Calculated properties

compound  space group  system  functional  remark  result
CuIn4AuSn4  C2  (001) in-plane biaxial strain of +1.5%, no out-of-plane cell relaxation  PET-OMat-S (machine-learned potential)  -  energy relative to the unstrained cell 3.546 meV/atom; mean in-plane stress, positive in tension 1.437 GPa
gadolinium orthoaluminate  R-3c  ε = +3% along [1-100], all other strain components zero  rigid-ion Morse (force field)  doubtful: the cells may differ in a second way, such as a distortion that only some of them made, so their differences needn't come from the stated change  energy relative to the unstrained cell 5.650 meV/atom; uniaxial stress, positive in tension 8.002 GPa
theta-aluminium oxide  C2/m  +1.12% shear deformation between [001] and [010]  MACE-MPA-0 (machine-learned potential)  -  energy relative to the unstrained cell 0.248 meV/atom; shear stress 0.731 GPa
strontium titanium oxide  Amm2  biaxial ε_∥ = -1%, (010) plane  rigid-ion Morse (force field)  doubtful  energy relative to the unstrained cell 2.729 meV/atom; mean in-plane stress, positive in tension -3.676 GPa
VF2  P42/mnm  +0.5% biaxial strain in the (001) plane  MACE-MPA-0 (machine-learned potential)  -  energy relative to the unstrained cell 0.215 meV/atom; mean in-plane stress, positive in tension 0.513 GPa
vanadium(IV) oxide  I4/mmm  biaxial ε_∥ = +0.5%, (100) plane  MACE-MPA-0 (machine-learned potential)  -  energy relative to the unstrained cell 0.212 meV/atom; mean in-plane stress, positive in tension 0.289 GPa
Nb3V2N5  I4/mmm  -1.5% biaxial strain in the (001) plane  PET-OMat-S (machine-learned potential)  -  energy relative to the unstrained cell 9.824 meV/atom; mean in-plane stress, positive in tension -10.59 GPa
Ti4CN3  C2/m  +1.5% biaxial strain in the (001) plane  GFN1-xTB (tight binding)  -  energy relative to the unstrained cell 5.712 meV/atom; mean in-plane stress, positive in tension 5.762 GPa
Sr3Ru2SnO9  P4/mmm  biaxial ε_∥ = -2%, (110) plane  MACE-MPA-0 (machine-learned potential)  -  energy relative to the unstrained cell 8.821 meV/atom; mean in-plane stress, positive in tension -5.544 GPa
WSiC2  I-42d  +2% biaxial strain in the (001) plane, other dimensions held  MACE-MPA-0 (machine-learned potential)  -  energy relative to the unstrained cell 13.25 meV/atom; mean in-plane stress, positive in tension 8.676 GPa
scandium(III) oxide  R-3c  under uniaxial strain of -1% in the [1-100] direction  rev-vdW-DF2  -  energy relative to the unstrained cell 0.848 meV/atom; uniaxial stress, positive in tension -2.308 GPa
hexagonal La2O3  P-3m1  +3% biaxial strain in the (0001) plane, other dimensions held  PW91  -  energy relative to the unstrained cell 27.70 meV/atom; mean in-plane stress, positive in tension 8.123 GPa
MgHgS2  R3m  biaxial ε_∥ = -3%, (0001) plane  PET-MAD-S 1.6 (machine-learned potential)  -  energy relative to the unstrained cell 13.54 meV/atom; mean in-plane stress, positive in tension -2.967 GPa
half-Heusler ZrPdSn  -  biaxial ε_∥ = +1.5%, (111) plane  PBEsol  -  energy relative to the unstrained cell 6.808 meV/atom; mean in-plane stress, positive in tension 3.475 GPa
Cd2STe  P3m1  biaxial ε_∥ = +3%, (0001) plane  PBEsol  -  energy relative to the unstrained cell 12.19 meV/atom; mean in-plane stress, positive in tension 2.172 GPa
Ga3AlO6  R3  +4.5% biaxial strain in the (0001) plane  GFN1-xTB (tight binding)  -  energy relative to the unstrained cell 35.95 meV/atom; mean in-plane stress, positive in tension 11.64 GPa
ZnPbO2  P4mm  under uniaxial strain of -1% in the [100] direction  rev-vdW-DF2  -  energy relative to the unstrained cell 0.021 meV/atom; uniaxial stress, positive in tension -0.052 GPa
WMoO6  P4/nmm  +1% biaxial strain in the (001) plane, other dimensions held  r2SCAN  -  energy relative to the unstrained cell 4.130 meV/atom; mean in-plane stress, positive in tension 4.987 GPa
hafnium germanate  I4_1/a  +6.75% shear deformation between [100] and [001]  CHGNet 0.3.0 (machine-learned potential)  -  energy relative to the unstrained cell 8.018 meV/atom; shear stress 3.477 GPa
ZrW2TiSi4  Pmm2  -0.5% biaxial strain in the (100) plane  SevenNet-0 (machine-learned potential)  -  energy relative to the unstrained cell 0.455 meV/atom; mean in-plane stress, positive in tension -0.903 GPa
SbVTe4  -  sheet, +1.5% uniaxial strain in its plane, at right angles to a shortest lattice vector  CHGNet 0.3.0 (machine-learned potential)  doubtful: it relaxed to a cell whose proportions differ from the given one's by over 8%  energy relative to the unstrained cell 0.193 meV/atom; uniaxial stress, positive in tension 0.093 N/m
Tl2SnTe3  C2/m  biaxial ε_∥ = +1.2%, (001) plane  rev-vdW-DF2  -  energy relative to the unstrained cell 1.320 meV/atom; mean in-plane stress, positive in tension 0.499 GPa
Co5Cu  P-6m2  -1.5% biaxial strain in the (0001) plane  SevenNet-0 (machine-learned potential)  -  energy relative to the unstrained cell 6.207 meV/atom; mean in-plane stress, positive in tension -5.936 GPa
RuCo5Ni  Cm  under uniaxial strain of +2.4% in the [010] direction  PET-OMat-S (machine-learned potential)  -  energy relative to the unstrained cell 4.664 meV/atom; uniaxial stress, positive in tension 5.269 GPa
CaHfPd4P4  C2/m  under uniaxial strain of -2% in the [010] direction  MACE-MPA-0 (machine-learned potential)  -  energy relative to the unstrained cell 2.199 meV/atom; uniaxial stress, positive in tension -2.114 GPa
WMo  Cmmm  +2.4% biaxial strain in the (100) plane, other dimensions held  EAM (force field)  -  energy relative to the unstrained cell 37.27 meV/atom; mean in-plane stress, positive in tension 14.90 GPa
AlBN2  P-4m2  biaxial ε_∥ = +1%, (100) plane  PET-OMAD-S+D3(BJ) (machine-learned potential)  -  energy relative to the unstrained cell 3.343 meV/atom; mean in-plane stress, positive in tension 6.514 GPa
La4Y2O9  C2/m  (001) in-plane biaxial strain of -2.25%, no out-of-plane cell relaxation  PET-OMat-S (machine-learned potential)  -  energy relative to the unstrained cell 15.03 meV/atom; mean in-plane stress, positive in tension -7.202 GPa
rutile (titania)  -  +1.5% shear deformation between [001] and [100]  PET-MAD-S 1.6 (machine-learned potential)  -  energy relative to the unstrained cell 0.909 meV/atom; shear stress 1.842 GPa
AgAl  P-6m2  -2% biaxial strain in the (0001) plane  PBEsol  doubtful  energy relative to the unstrained cell 6.702 meV/atom
Na4MgTe2Cl2  I4/mmm  under uniaxial strain of -2.25% in the [110] direction  SevenNet-l3i5 (machine-learned potential)  -  energy relative to the unstrained cell 1.200 meV/atom; uniaxial stress, positive in tension -0.653 GPa
SnGeSi2O8  C2  +2% biaxial strain in the (010) plane, other dimensions held  r2SCAN  -  energy relative to the unstrained cell 0.605 meV/atom; mean in-plane stress, positive in tension 0.762 GPa